Computed values

Calculations on one HF molecule on free-standing monolayer h-BN with a six-atom hole (one ring) whose 6 rim atoms each carry one H with transition-state theory on r²SCAN+rVV10 (remark: not checked against measurements; rough, by a factor of ten or more; no tunnelling) yield a log10 of the through-sheet barrier-crossing rate (s⁻¹ per pore, from the gas phase at 1 bar, 25 °C) of -3.2, a log10 of the permeation rate prefactor (s⁻¹ per pore, from the gas phase at 1 bar, 25 °C) of 4.6, a log10 of the through-sheet barrier-crossing rate (s⁻¹ per pore, from the gas phase at 1 bar, 400 °C) of 1.5 and a log10 of the permeation rate prefactor (s⁻¹ per pore, from the gas phase at 1 bar, 400 °C) of 4.9.
Calculations on a single CH₄ molecule on suspended graphene with one H-terminated nanopore (one six-atom ring missing, one H on each of 6 rim atoms) with transition-state theory on rev-vdW-DF2 on r²SCAN+rVV10 geometries (remark: not checked against measurements; rough, by a factor of ten or more; no tunnelling) yield a log10 of the through-sheet barrier-crossing rate (s⁻¹ per pore, from the gas phase at 1 bar, 25 °C) of -43.4 and a log10 of the through-sheet barrier-crossing rate (s⁻¹ per pore, from the gas phase at 1 bar, 400 °C) of -16.6.
With transition-state theory on r²SCAN+rVV10, we obtain for one He atom on free-standing monolayer h-BN with a ten-atom hole (two fused rings) whose 8 rim atoms each carry one H (the relaxed defect's two sides differ, and one is called the upper) (remark: not checked against measurements; rough, by a factor of ten or more; no tunnelling) a log10 of the through-sheet barrier-crossing rate (s⁻¹ per pore, from the gas phase at 1 bar, 25 °C) of 6.5, a log10 of the permeation rate prefactor (s⁻¹ per pore, from the gas phase at 1 bar, 25 °C) of 7.5, a log10 of the through-sheet barrier-crossing rate (s⁻¹ per pore, from the gas phase at 1 bar, 400 °C) of 7.3 and a log10 of the permeation rate prefactor (s⁻¹ per pore, from the gas phase at 1 bar, 400 °C) of 7.7.